First-principles data

Compound & Space group & Case & Theory & Result \\
\hline
tetragonal Ag$_2$CdGeO$_4$ & No. 82 & - & HSE06 hybrid DFT & calculated least direct gap 1.58 eV \\
CaGeN & P-3m1 & temperature: 300, grain: 20 & Boltzmann equation in r²SCAN & mean width of the phonons, as a share of their frequency, at 300 K by the Boltzmann equation in r2SCAN 0.82 %; share of the lattice thermal conductivity that is tunnelling between modes at 300 K by the Boltzmann equation in r2SCAN 0.78 % \\
rhombohedral NdAgO$_2$ & No. 166 & temperature: 300, mass of: Ag, mass: 25.0 & Boltzmann equation in the hybrid HSE06, with Ag's mass set to 25 & share of the lattice thermal conductivity that is tunnelling between modes at 300 K by the Boltzmann equation in HSE06, with one element's mass changed 0.80 %; share of the heat-carrying phonons' scattering that is by four-phonon collisions at 300 K by the Boltzmann equation in HSE06, with one element's mass changed 16.4 %; free path beyond which half of the heat is carried at 300 K by the Boltzmann equation in HSE06, with one element's mass changed 190.1 nm; lattice thermal conductivity along a at 300 K by the Boltzmann equation in HSE06, with one element's mass changed 17.63 W/(m K); lattice thermal conductivity along b at 300 K by the Boltzmann equation in HSE06, with one element's mass changed 17.63 W/(m K); lattice thermal conductivity along c at 300 K by the Boltzmann equation in HSE06, with one element's mass changed 18.70 W/(m K) \\
Ag2HgSe2 & C2/m & - & Meep, on r²SCAN+rVV10 with the gap of HSE06 & wire-grid extinction ratio at 248 nm 32.2 dB; wire-grid transmittance at 248 nm 44 % \\
monoclinic As$_2$TeSe$_2$ & No. 12 & - & HSE06 hybrid DFT & calculated least direct gap 1.14 eV \\
TcRu2 & Cmcm & - & r2SCAN meta-GGA & volume 14 Å³/atom \\
alpha-zinc sulphate(021) surface & - & - & r2SCAN meta-GGA & surface energy 0.5 J/m2 \\
monoclinic CrMnSi$_2$ & No. 4 & - & r2SCAN meta-GGA & share of the positive part of the expansion at 300 K that modes with a negative Grüneisen parameter cancel, by r2SCAN 0.00 %; mean linear thermal expansion at 300 K in the full quasi-harmonic approximation by r2SCAN 9.1 10⁻⁶/K \\